First-principles data

SiO2(101) (α-cristobalite, 4.9 single silanols/nm²), band of the O-H stretch of hydrogen-bonded OH bonded to Si (the lower in wavenumber of 2 such; one mode per cell) at the reacting site after the step Hf-O-H* + InMe3 → Hf-O-InMe2* + CH4 (earlier: HfCl4 binds at O-H and loses Cl as HCl, then H2O replaces the grafted group's Cl with OH, releasing HCl (three times)), 1.6 nm² per periodic cell
functional: r2SCAN+rVV10
remark: such values missed their lab check in r2SCAN+rVV10; the product may have lower forms
ν̃_harm: 2965 cm-1
harmonic frequency ω of the deuterated analog (D for H): 2175 cm-1

HfO2(-111) (monoclinic, hydroxylated, terminal OH 2.3/nm², bridging OH 2.3/nm²), band of the W-O stretch of O bonded to three Hf and W (mixed with the symmetric Hf-O stretch of O bonded to three Hf and W; one mode per cell) at the reacting site after the step O-H* + WF6 → O-WF5* + HF, 1.3 nm² per periodic cell
functional: DFT-PBEsol
remark: such values missed their lab check in r2SCAN+rVV10; other bonds also changed, which the equation doesn't show; the product may have lower forms
ν̃_harm: 604 cm-1

AlN(10-10), with one NH2 on each top Al and one H on each top N, band of the Al-N stretch of NH2 bonded to Al (mixed with the motion of the slab's own bonds; rock of NH2 bonded to Al; 5 modes per cell) at the reacting site after the step N-H* + HfCl4 → N-HfCl3* + HCl, 0.9 nm² cell
functional: r2SCAN+rVV10
remark: noisy force constants; the product may have lower forms
harmonic vibrational frequency (intensity-weighted average): 749 cm-1
harmonic frequency ω of the deuterated analog (D for H): 695 cm-1

β-phase Si3N4 (0001) surface with areal densities of 6.0 NH2/nm² and 6.0 NH/nm², band of the wag of NH2 bonded to Hf and Si (mixed with the Si-N stretch of NH bonded to Hf and Si; the higher in wavenumber of 2 such; 2 modes per cell) at the reacting site after the step N-H* + N-HfCl3* → (N)2HfCl2* + HCl (earlier: HfCl4 binds at N-H and loses Cl as HCl), 1.5 nm² per periodic cell
functional: rev-vdW-DF2
remark: such values missed their lab check in r2SCAN+rVV10; the product may have lower forms
harmonic vibrational frequency (intensity-weighted average): 854 cm-1

indium phosphide, pair made of a H interstitial and a P vacancy defect (H_i–Vac_P), charge +2, C3v symmetry, local vibrational mode: the 2nd highest of 2, a bend or wag of H across its bond to In, 2-fold degenerate
functional: DFT-r2SCAN
ν_harm: 446 cm-1
ω_harm (64-site cell, 1 k-point): 429 cm-1

bare Mo(110), band of the in-plane vibration of H bonded to three Mo (mixed with the up-and-down vibration of H bonded to three Mo; the 3rd highest in wavenumber of 3 such; 2 modes per cell) at the reacting site before the step SiH2* → SiH* + H* (earlier: SiH4 dissociates at its bond to H, then the fragment gives H to the face), 1.1 nm² cell
functional: rev-vdW-DF2
remark: such values missed their lab check in r2SCAN+rVV10
harmonic vibrational frequency (intensity-weighted average): 762 cm-1

wurtzite GaN (space group P63mc), B on Ga's site, charge +1, C3v symmetry, local vibrational mode: the 4th highest of 6, mostly of atoms other than the defect's B, 2-fold degenerate, in a phonon gap
functional: DFT-r2SCAN
remark: its lab check passed, but had no case like this
ν_harm: 485 cm-1

cubic indium oxide, pair made of a Si dopant on an In site and a Ga dopant on an In site (SiIn–GaIn), charge +1, C1 symmetry, local vibrational mode: the highest of 4 found about its light atoms, mainly a stretch of O-Si
functional: PBEsol at r2SCAN's lattice
remark: its lab check passed, but had no case like this
ν_harm: 775 cm-1